Calculations on Bi<sub>In</sub> in indium arsenide InAs with r2SCAN+rVV10 with HSE06 band edges (remark: further charges may be stable) yield a number of unpaired electrons in the +2 charge state of 0.00 and a number of unpaired electrons in the +1 charge state of 1.